aluminum fluoride, recoiling Al atom, 176-atom α-AlF$_{3}$ supercell at 0 K, 6-fold F-coordinated recoil atom, direction ≈ [11$\bar{2}$0] + 3°, 38° to the nearest bond, b = 0.2 Å for the Al atom 4.8 Å ahead; r2SCAN molecular dynamics (remark: not checked against measurements; from the kinematics of one head-on collision with a free atom); kinematic threshold energy E$_{th}$ of incident Xe ions for any lasting lattice damage 104 eV; minimum electron kinetic energy to reach the recoil threshold for any residual lattice damage 490 keV